Calculated properties

Co2 In1 Ti1 in Fm-3m, No. 225 (using the HfCo2In cell parameters) was studied in PBEsol+DMFT, where its largest lasting moment of a d shell in the paramagnet equals 0.576 μB, its largest instantaneous moment of a d shell equals 1.603 μB and its mass enhancement of the quasiparticles equals 2.244. Ca2 La2 Ru1 in P4/mmm, No. 123 was studied in PBEsol+DMFT, where its largest lasting moment of a d shell in the paramagnet equals 0.060 μB, its largest instantaneous moment of a d shell equals 1.404 μB and its mass enhancement of the quasiparticles equals 1.020. Within PBEsol+DMFT, D019 WCo3 (-3% strain applied along the [0001] axis) is found to have a largest lasting moment of a d shell in the paramagnet of 0.204 μB, a largest instantaneous moment of a d shell of 1.452 μB and a mass enhancement of the quasiparticles of 1.479. Within PBEsol+DMFT, C1 Nb1 Ti1 in P4/nmm, No. 129 is found to have a largest lasting moment of a d shell in the paramagnet of 0.163 μB, a largest instantaneous moment of a d shell of 1.668 μB and a mass enhancement of the quasiparticles of 1.153. Ru1 W3 in Immm, No. 71 was studied in PBEsol+DMFT, where its largest lasting moment of a d shell in the paramagnet equals 0.167 μB, its largest instantaneous moment of a d shell equals 1.548 μB and its mass enhancement of the quasiparticles equals 1.087. Al2 Co3 Sr1 in P6/mmm, No. 191 was studied in PBEsol+DMFT, where its largest lasting moment of a d shell in the paramagnet equals 0.622 μB, its largest instantaneous moment of a d shell equals 1.450 μB and its mass enhancement of the quasiparticles equals 2.373. Within PBEsol+DMFT, Al1 Fe3 in Fm-3m, No. 225 (ε_biax = +2.4% in the (111) plane) is found to have a largest lasting moment of a d shell in the paramagnet of 2.336 μB and a largest instantaneous moment of a d shell of 2.626 μB. Within PBEsol+DMFT, Si2 Ti1 W1 in Imm2, No. 44 is found to have a largest lasting moment of a d shell in the paramagnet of 0.071 μB, a largest instantaneous moment of a d shell of 1.613 μB and a mass enhancement of the quasiparticles of 1.080. Within PBEsol+DMFT, Al1 Hf1 Ti6 in P-6m2, No. 187 is found to have a largest lasting moment of a d shell in the paramagnet of 0.168 μB, a largest instantaneous moment of a d shell of 1.673 μB and a mass enhancement of the quasiparticles of 1.199. Within PBEsol+DMFT, Mn2CoZn in P4mm (at 10 GPa) is found to have a largest lasting moment of a d shell in the paramagnet of 2.869 μB and a largest instantaneous moment of a d shell of 3.205 μB. Within PBEsol+DMFT, Pt1 Se6 Sn1 Ti1 in P312, No. 149 is found to have a largest lasting moment of a d shell in the paramagnet of 0.064 μB and a largest instantaneous moment of a d shell of 1.419 μB. As2 Ti1 Zr1 in P63mc, No. 186 was studied in PBEsol+DMFT, where its largest lasting moment of a d shell in the paramagnet equals 0.143 μB, its largest instantaneous moment of a d shell equals 1.618 μB and its mass enhancement of the quasiparticles equals 1.142.